DFT results

gaseous (SiF3)2O (name: hexafluorodisiloxane) was studied in ωB97X-D3(BJ), where its partial charge per F atom (Hirshfeld) equals -0.17 e, its partial charge per Si atom (Hirshfeld) equals 0.69 e and its Hirshfeld charge on O equals -0.34 e.